DFT results

DD-PBE0 on HSE06 geometries predicts that a vacancy of O next to a vacancy of O in HfZrO4 in Pc (polar orthorhombic phase, Hf and Zr in alternate (001) planes, charge +1, spin 1/2, on the O site with 1 Hf and 2 Zr at a mean 2.11 Å and the O site with 2 Hf and 2 Zr at a mean 2.19 Å, about C1 symmetry, nucleus: Zr with 6 O at 2.10 to 2.21 Å, with the most spin) (remark: the isotropic part is numerically unsure by about 3 MHz; the isotropic part lacks core polarization) has an isotropic ⁹¹Zr hyperfine coupling a of -105 MHz. r2SCAN on HSE06 geometries predicts that the (Va_O–C_O) defect complex in monoclinic zirconium(IV) oxide (charge +1, spin 1/2, on the O site with 4 Zr at a mean 2.21 Å and the O site with 3 Zr at a mean 2.09 Å, about C1 symmetry, nucleus: Zr with 6 O at 2.07 to 2.24 Å and 1 C at 2.38 Å, 2.38 Å from the atom with the most spin) (remark: this charge is never the stable one; the isotropic part is numerically unsure by about 3 MHz; the isotropic part lacks core polarization; in a test radical the isotropic part was over 25% off the all-electron value) has an isotropic ⁹¹Zr hyperfine coupling a of -50.0 MHz.